Computed values

formula & space group & method & Fröhlich scattering fraction for electrons in the impurity-free crystal at 900 K [%] & ratio of the maximum n-type power factor along the best axis to the worst-axis power factor at the same carrier concentration (AMSET, 900 K) & peak n-type thermoelectric power factor S²σ at 900 K along the most favorable axis, from AMSET [μW/(cm K²)] & electrical conductivity σ calculated with AMSET for 10¹⁹ cm⁻³ electron doping at 900 K [S/cm] & electron mobility at n = 10¹⁹ cm⁻³ and 900 K (AMSET) [cm2/V·s] \\
\hline
LiScS2 & R-3m & AMSET without the carriers' screening of phonons (r2SCAN's bands fitted to HSE06's, with spin-orbit coupling) & 98 & 2.3 & 14.9 & 10 & 7 \\
ScIn$_3$S$_6$ & R3 & AMSET without the carriers' screening of phonons (r2SCAN's bands fitted to HSE06's, with spin-orbit coupling) & 97 & 6.5 & 7.1 & 22 & 14 \\